formula & system & method & remark & d_min(Mn-Ru) [Å] & d_min(Mn-Al) [Å] & Bader charge q_B of the Mn impurity [e] & normal expansion relative to the clean grain boundary [Å] & local magnetic moment on the Mn solute [Bohr magnetons] \\
\hline
manganese incorporated on aluminum sites at the Σ9 symmetric tilt GB (plane (221), rotation axis [11̄0]) in CsCl-type RuAl & 3.75 solutes per nm² of boundary & DFT-r2SCAN & the solute's site lies off the boundary plane & 2.54 & 2.71 & 0.69 & 0.01 & 3.35 \\